We ran r²SCAN+D4 on a (0001)-oriented α-quartz SiO₂ surface (space group P3₂21) (film 11.0 angstroms in thickness) (remark: doubtful: it includes the strain energy of another functional's geometry) and found that its surface energy is 2.6 J/m2. In the lab, SiO2 (quartz, P3121) shows a mean surface energy of 0.78 J/m² (powder).
When a (010)-oriented Ta₂O₅ surface (space group Pmmn) (film 6.5 angstroms in thickness) is calculated with PBEsol, the surface energy is 0.8 J/m2.
We ran PBE on the (11-20) surface of wurtzite ZnS (space group P63mc) (3.8 Å film) and found that its surface energy is 0.3 J/m2.
When a (110)-oriented Ti₂MnCo surface (space group P4/mmm) (film 4.2 angstroms in thickness) is calculated with MACE-MPA-0 (machine-learned potential), the surface energy is 2.1 J/m2.
When the (010) surface of CoFe (space group Cmme) (8.1 Å film) is calculated with PBE, the surface energy is 2.3 J/m2.
When a (11-20)-oriented CdHg₄Te₅ surface (space group R3m) (film 6.9 angstroms in thickness) is calculated with LDA (remark: doubtful: it includes the strain energy of another functional's geometry), the surface energy is 0.3 J/m2.
We ran PW91 on a (110)-oriented γ-CuBr surface (space group F-43m) (film 11.8 angstroms in thickness) (remark: doubtful: the cells may differ in a second way, such as a distortion that only some of them made, so their differences needn't come from the stated change) and found that its surface energy is 0.0 J/m2.
We ran PW91 on a (100)-oriented IrPtGeSi surface (space group Pmn2₁) (film 5.4 angstroms in thickness) (remark: doubtful: it includes the strain energy of another functional's geometry) and found that its surface energy is 1.7 J/m2.
We ran SCAN on the (001) surface of rock-salt RbF (space group Fm-3m) (8.6 Å film) (remark: doubtful: it includes the strain energy of another functional's geometry) and found that its surface energy is 0.2 J/m2.
We ran PBE on the (001) surface of NbGe2 (space group I4/mmm) (12.7 Å film) (remark: doubtful: it includes the strain energy of another functional's geometry) and found that its surface energy is 1.2 J/m2.
We ran PET-OMat-S (machine-learned potential) on a (001)-oriented RuNiGe₂ surface (space group P2₁) (film 4.7 angstroms in thickness) and found that its surface energy is 1.0 J/m2.
When a (010)-oriented In₂AlPAs₂ surface (space group Cm) (film 6.3 angstroms in thickness) is calculated with PBE, the surface energy is 0.6 J/m2.
We ran r²SCAN on a (100)-oriented Fe₂CoNi surface (space group Imm2) (film 4.9 angstroms in thickness) (remark: doubtful: it includes the strain energy of another functional's geometry) and found that its surface energy is 2.2 J/m2.
We ran revPBE on a (111)-oriented L12 Fe₃Pd surface (film 4.3 angstroms in thickness) (remark: doubtful: it includes the strain energy of another functional's geometry) and found that its surface energy is 1.7 J/m2.
We ran PBEsol on a (100)-oriented BaCoFeAs₂ surface (space group I-4m2) (film 3.9 angstroms in thickness) (remark: doubtful) and found that its surface energy is 1.3 J/m2.
We ran WC on a (11-20)-oriented TlAlPAs surface (space group P3m1) (film 10.3 angstroms in thickness) (remark: doubtful: it includes the strain energy of another functional's geometry) and found that its surface energy is 0.4 J/m2.
We ran PET-OMat-S (machine-learned potential) on a (111)-oriented Mn₃Ge surface (space group Pm-3m) (film 10.4 angstroms in thickness) and found that its surface energy is 1.7 J/m2.
We ran SevenNet-l3i5 (machine-learned potential) on the (010) surface of InAlGa2P4 (space group Cm) (9.9 Å film) and found that its surface energy is 0.6 J/m2.
When a (010)-oriented ZrTiSi₂ surface (space group P2₁/m) (film 7.4 angstroms in thickness) is calculated with PBE (remark: doubtful: it includes the strain energy of another functional's geometry), the surface energy is 1.8 J/m2.
We ran PBEsol on a (110)-oriented Sc₂GaAlN₄ surface (space group P4/mmm) (film 8.7 angstroms in thickness) and found that its surface energy is 1.1 J/m2.
When a (10-10)-oriented HfTiC₂ surface (space group R-3m) (film 4.6 angstroms in thickness) is calculated with LDA (remark: doubtful: it includes the strain energy of another functional's geometry), the surface energy is 4.6 J/m2.
When the (10-10) surface of C14 ZrAl2 (space group P63/mmc) (4.6 Å film) is calculated with PBE, the surface energy is 1.6 J/m2.
When a (100)-oriented Ga₂InPAs₂ surface (space group I-4m2) (film 8.1 angstroms in thickness) is calculated with PBEsol, the surface energy is 0.6 J/m2.
When a (010)-oriented Co₄HfZrSi₄ surface (space group C2/m) (film 7.4 angstroms in thickness) is calculated with r²SCAN, the surface energy is 2.8 J/m2.
When a (010)-oriented monoclinic Sr₂ZnWO₆ surface (film 11.4 angstroms in thickness) is calculated with PET-OMAD-S (machine-learned potential), the surface energy is 1.2 J/m2.
When the (010) surface of NiCu2 (space group Immm) (14.1 Å film) is calculated with EAM (force field), the surface energy is 2.5 J/m2.
We ran PBE on a (001)-oriented C11b Hf₂Cu surface (film 5.6 angstroms in thickness) and found that its surface energy is 2.5 J/m2.
When a (001)-oriented GaAl₂ surface (space group C2/c) (film 6.9 angstroms in thickness) is calculated with PBEsol, the surface energy is 0.8 J/m2.
We ran PBEsol on the (100) surface of FeB-type TiSi (space group Pnma) (6.5 Å film) and found that its surface energy is 2.6 J/m2.
We ran MACE-MPA-0 (machine-learned potential) on a (010)-oriented Hf₂CN surface (space group Pmmn) (film 6.8 angstroms in thickness) and found that its surface energy is 1.8 J/m2.
When a (001)-oriented monoclinic ZrO₂ surface (film 10.4 angstroms in thickness) is calculated with PBE (remark: doubtful: it includes the strain energy of another functional's geometry), the surface energy is 1.2 J/m2. Experimentally, ZrO2 (monoclinic, P21/c) has a mean surface energy of 1.9 J/m² (surface enthalpy, derived from experimental data).
When a (100)-oriented ScAuGe surface (space group P4/nmm) (film 4.8 angstroms in thickness) is calculated with PBE, the surface energy is 0.6 J/m2.